[LDA] Al,F-codoped t-ZrO2 (P42/nmc) with 12.5% Al on the cation sublattice and 6.25% F on the anion sublattice, stress-free, one quasi-random Zr28Al4O60F4 cell (remark: the same calculation in r2SCAN+rVV10 missed its lab check; the polar phase is strongly distorted; a more distorted form of the stress-free polar phase is lower): total energy relative to the ferroelectric orthorhombic phase (Pca21) = -42.7 meV per formula unit
[r2SCAN+rVV10] polar orthorhombic (Pca21) HfO2 with Sc on 6.25% of the cation sites and compensating vacancies on 1.56% of the O sites, (001) film at +2% biaxial strain, one quasi-random Hf30Sc2O63 cell: crystallographic density = 9.823 g/cm3, ω_eff of the polar phonons = 287 cm⁻¹
[a mean-field microkinetic model on RPBE//rev-vdW-DF2 (worse than guessing on published processes)] thermal ALD of Ru on Ru(0001) from Ru(acac)2(CO)2, then chd, doses: 10 Pa for 2 s then 100 Pa for 10 s, with 5 s purges, acac: acetylacetonate, chd: 1,3-cyclohexadiene (remark: this model missed its lab check; the model has no sink for the precursor's carbon, so any that stays limits growth; no growth of Ru; that may be false, as this functional puts deposition too far uphill): net growth per cycle (GPC) of Ru at 100 °C = 0.00 atoms/nm²
[r2SCAN+rVV10] fluorinated α-Al2O3(0001), with 15.3 bridging F per nm², etch step *AlF3 + HF(g) → *AlF3-F + H (on 1 O) (HF splitting its H-F bond), 1.37 nm² cell (remark: a surface atom is also pulled from its site; the reacting atom has left the lattice): newly formed Al–F bond distance in the product state = 1.62 Å
[GGA-PBEsol] single Mo adatom on 3% biaxially tensile-strained Cu(111) (remark: the same calculation in r2SCAN+rVV10 missed its lab check on metal adatoms): adatom adsorption energy E_ads (gas-phase atom as zero, negative if bound) = -2.845 eV
[r²SCAN] V_O in a-Ga-Zn-O (Ga:Zn = 2:1), 168-atom sample no. 7, Fermi level at the conduction band minimum, against ½O2 (remark: a learned potential made the glass; not checked against measurements): min. E_f over sites (charge state 0) = 3.09 eV
[r2SCAN+rVV10] initially unpassivated aluminum (110) surface with fluorine adsorbed to an areal density of 17.8 atoms/nm², 0.90 nm² cell (remark: a rebuilt layer, which a real surface needn't reach): r(F-Al), average bond length for added F atoms bonded to 2 Al = 1.837 Å
[binary-encounter-Bethe (BEB) theory on Hartree-Fock orbitals with an ωB97M-V threshold] gaseous AsH2(SiMe3), name: (trimethylsilyl)arsine (remark: not checked against measurements): σ_ion (total, electron impact, 70 eV) = 16.7 Å², σ_ion (total, electron impact, 100 eV) = 15.8 Å², σ_ion (total, electron impact, 200 eV) = 12.0 Å², σ_ion (total, electron impact, 500 eV) = 6.83 Å², σ_ion (total, electron impact, 1000 eV) = 4.08 Å²
[r2SCAN+rVV10] CoCp2 adsorbed on Si(111), with one H on each top Si atom, coverage 0.87 per nm², intact (remark: not checked against measurements; the gap nearly closes, so it's sensitive to the cell and method): adsorption energy E_ads (negative = exothermic) = -0.40 eV
[HSE] rhombohedral aluminum trifluoride, Fe dopant on an Al site (remark: this method missed its lab check on levels): zero-phonon line for hole capture in charge state -1 = 6.52 eV, E_rel (h⁺ capture at q = -1) = 1.48 eV, average vibrational quantum for hole capture by a center of charge -1 = 80 meV, lower-bound Huang-Rhys factor for capture of a hole by the defect with charge -1 = 18.4, classical hole capture barrier (q = -1) = 4.31 eV, PL band maximum ħω_max for radiative capture of a VBM hole in charge state -1 = 5.04 eV
[harmonic transition-state theory on r2SCAN+rVV10//rev-vdW-DF2] the reaction CCHCHCHCHC* → CHCHCHC* + CHC* on Si-terminated C54-TiSi2(111) (remark: the same calculation in rev-vdW-DF2 missed its lab check on barriers; the surface itself rearranges; the barrier may be far too high, as the path may not begin at the reactant's lowest pose): log10 of the reverse reaction rate per site in s⁻¹ at unit coverages and 300 °C = 6.8
[transition-state theory on optB88-vdW//r2SCAN+rVV10] amorphous SiO2 with 4.1 OH per nm², carrying the product of O-H* + RuCp2 → O-Ru(C5H5)* + CpH, reaction Ru(C5H5)* + H2 → RuH(C5H5)* + H* (with that H on an atom that held the fragment), 1.45 nm² cell, gas at 10 Pa (remark: not checked against measurements; one patch of a glass that a learned potential made; the precursor's own reaction is doubtful; the slab has a lower form): base-10 logarithm of the unimolecular rate constant from the adsorbed state in s⁻¹ at 250 °C = 4.5
[LAK on r2SCAN geometries] am-Ga2O3, Ga atom (bonded to 5 O at 1.80 to 2.22 Å), defect-free, quenched sample 4 (remark: such values missed their lab check; a learned potential made the glass): ⁷¹Ga C_Q = -29.5 MHz
[r²SCAN] a-In-Zn-O (cation ratio In:Zn = 1:2), H atom (neighbours Zn at 1.71 Å (which has 4 O), Zn at 1.85 Å (3 O), In at 1.96 Å (4 O); nearest O at 2.42 and 2.52 Å) at an O vacancy holding two H (charge +1; as two H on metals; the missing O was bonded to 1 In and 3 Zn; nearest metals Zn at 1.7 Å, In at 1.9 Å, Zn at 2.2 Å, Zn at 2.7 Å and In at 3.2 Å) (remark: a learned potential made the glass; this form is never the stable one in HSE06): ¹H isotropic hyperfine coupling constant = 380 MHz, weakest principal hyperfine coupling to the hydrogen-1 nucleus = 379 MHz, ¹H hyperfine coupling tensor principal component (intermediate in magnitude) = 380 MHz, principal hyperfine parameter Aii of ¹H (largest in magnitude) = 382 MHz
[r2SCAN+rVV10] free-standing (110) film of 11 cation layers cut from zinc blende (F-43m) GaN, indexed on a 4.5 × 4.5 × 4.5 Å cell, bare (remark: not checked against measurements): surface stress component parallel to the 3.18 Å lattice vector (positive = tensile) = -1.04 N/m, in-plane surface stress normal to the 3.18 Å lattice vector (positive = tensile) = -0.15 N/m, absolute shear surface stress along the 3.18 Å lattice vector = 0.01 N/m
[scalar-relativistic r2SCAN] isolated F⁰–Rh⁰ atom pair, lowest electronic state found, spin-unrestricted: 2M_S at R = 0.5 Å = 2, 2M_S at R = 0.6 Å = 2, 2M_S at R = 0.7 Å = 2, 2M_S at R = 0.8 Å = 2, 2M_S at R = 0.9 Å = 2, 2M_S at R = 1 Å = 2